Calculated properties

- rhombohedral Hf2Ta3V2C7 (space group R3m): PET-OMat-S (machine-learned potential) bulk modulus B 273 GPa
- tetragonal ScZrP2(110) (space group P4/mmm), 7.9 Å thick: PET-OMAD-S (machine-learned potential) surface energy 0.89 J m⁻²
- trigonal Nb3V2CN4 (space group P3m1), neutral Nb monovacancy (site 3 of 3), 40-atom host supercell: r2SCAN density of electronic states g(E) within roughly 0.4 eV on either side of the Fermi level 0.334 states/eV per atom
- tetragonal Ni2Pd3AuZn6 (space group I4mm): r2SCAN isotropic shear modulus μ (Hill approximation) 48.94 GPa, VRH Young's modulus 133.1 GPa, Hill-averaged Poisson ratio 0.360, longitudinal wave velocity of the polycrystalline aggregate 4.595 km/s, transverse elastic wave velocity in the polycrystal 2.152 km/s, Debye temperature from elastic constants 303.4 K
- tetragonal SrAgTeF(100) (space group P4/nmm), 6.4 Å thick: r2SCAN electron affinity (EA) 2.42 eV
- orthorhombic W2CoPt5 (space group Amm2): EAM (force field) bulk modulus B 229 GPa
- orthorhombic Ti2GeO6 (space group C222): MACE-MPA-0 (machine-learned potential) maximum zone-centre vibrational frequency of the computational cell 925.1 1/cm
- rhombohedral FrCrSe2(11-20) (space group R3m), 3.9 Å thick: rMGGAC largest local magnetic moment (spin contribution) 3.291 Bohr magnetons
- monoclinic Sb4O5Cl2 (space group P21/c), substitutional Te impurity at the Cl site, substituted fraction x = 1/8: r2SCAN+D3(BJ) (remark: doubtful: it includes the strain energy of another functional's geometry) substitution energy 2.95 eV
- tetragonal Mn2Ga3 (space group P4/m), substitutional Sn impurity at the Ga site (next to 8 Ga and 4 Mn), substituted fraction x = 1/18: r2SCAN density of electronic states g(E) within roughly 0.4 eV on either side of the Fermi level 0.465 states/eV per atom, degree of spin polarisation around E_F -13.28 %, largest local magnetic moment (spin contribution) 3.523 Bohr magnetons
- Pd2GeO6 (space group C2/m), sheet, 1 layer: r2SCAN+D3(BJ)-ATM IP 8.30 eV
- orthorhombic Rb2ZnPo2 (space group Ibam), neutral Rb monovacancy, 30-atom host supercell, chemical potentials taken from the elemental phases: PBEsol ΔE_f 2.65 eV
- half-Heusler VRuSb (space group F-43m), substitutional Os impurity at the Ru site, substituted fraction x = 1/8: PBEsol substitution energy 0.49 eV
- orthorhombic MgSi2O5(001) (space group Cmcm), 9.6 Å thick: r2SCAN+D3(BJ)-ATM surface energy 1.08 J m⁻²
- tetragonal FeIr3Ga2 (space group P4/mmm): HSE06 computed E_g 0.00 eV
- spinel Mg2VO4, substitutional Ta impurity at the Mg site, substituted fraction x = 1/8: mBEEF (remark: doubtful: it includes the strain energy of another functional's geometry) substitution energy 0.31 eV
- BaSr2FeO5, thin (010)-oriented layer, ca. 12 Å thick, in the ordered crystal's own setting, outermost O sites occupied by S: r2SCAN magnetization M 0.55 μ_B/atom
- Pt3Cu, thin (110)-oriented layer, approx. thickness: 10 Å, orientation: {100} (parent cubic basis), substitution: Ni for outermost Pt: HSE06 magnetization M 0.42 μ_B/atom
- trigonal SrMgZn2Ge2(11-20) (space group P-3m1), 4.3 Å thick: r2SCAN surface energy 0.77 J m⁻²
- tetragonal NiAu3 (space group P4/mmm), neutral C interstitial, 32-atom host supercell: HSE03 (remark: doubtful: the average over energy may be far from the value at the Fermi level itself, and can even change the other way) density of electronic states g(E) within roughly 0.4 eV on either side of the Fermi level 0.361 states/eV per atom
- ZrRh6Ge4 (space group P-6m2): TASK density of electronic states g(E) within roughly 0.4 eV on either side of the Fermi level 0.416 states/eV per atom
- tetragonal RhPd2In4 (space group I4/mmm), neutral Pd monovacancy, 28-atom host supercell, chemical potentials taken from the elemental phases: PBEsol ΔE_f 0.90 eV
- monoclinic Ta2Te3 (space group P21/m), two-dimensional structure, 1L: r2SCAN+D3(BJ) WF 4.44 eV
- ScPtAgIn (space group F-43m): PBEsol lowest zone-center optical phonon frequency (negative if imaginary) 77.80 1/cm
- PdNi2Zn3, thin (110)-oriented layer, around 8 Å in thickness: BEEF-vdW WF 4.67 eV
- MnFe2Al3, thin (101)-oriented layer, approx. thickness: 8 Å, orientation: {310} (parent cubic basis), substitution: In for outermost Al: AM05 WF 3.84 eV
- tetragonal copper aluminum diselenide (CuAlSe2) (space group P42/m), (101) surface, 4.2 Å thick: PBEsol IP 5.22 eV
- monoclinic CoAgAl5 (space group Cm): PBEsol computed E_g 0.00 eV
- hexagonal CoMoAs2 (space group P63/mmc): HSE06 density of electronic states g(E) within roughly 0.2 eV on either side of the Fermi level 0.403 states/eV per atom
- tetragonal TaNi2AlGe2 (space group I4mm): LDA (remark: doubtful: it includes the strain energy of another functional's geometry) E_f -0.25 eV/atom
- monoclinic Sn4Hg2Se2STe3 (space group Pm): PBEsol computed E_g 0.37 eV
- cubic Ba2OsH6(111) (space group Fm-3m), 4.6 Å thick: HSE06 surface energy 0.40 J m⁻²